LDA gives Mo₂S₂Se₄Ti (space group P3m1) (remark: doubtful: it includes the strain energy of another functional's geometry) a formation energy from the elements of -0.92 eV/atom.
r²SCAN+D3(BJ) predicts that C₄H₁₂Br₄CuN₂ (space group C2/c) (at 12 GPa) has a V/N of 8.8 Å3/atom.
MS1 gives Pd₂Ta₅ (space group I4/mmm) (+3.6% [100] uniaxial strain) a D(E) averaged from about 0.2 eV below to about 0.2 eV above EF of 0.874 states/eV per atom.
HSE06 gives ordered Pb₂CdTe₂.₅Se₀.₅ (space group C2/m) (-3% biaxial (001) strain at constant perpendicular cell length) a calculated lowest direct band-gap energy E_dir of 0.596 eV, an E(ε) − E(0) of 18.84 meV per atom and an avg. in-plane stress (+ = tension) of -3.399 GPa.